First-principles data

Within PBE+D3, GeSiO4 in P1 (C2 order with 25% unlike pairs) (remark: doubtful: it includes the strain energy of another functional's geometry) is found to have an energy relative to the P21 order of -18.55 meV/atom.